Calculated properties

| crystal | space group | method | valence-band separation Ev1 − Ev2 [eV] |
|---|---|---|---|
| SrCaGeS4 | P21/m | r²SCAN | 0.32 |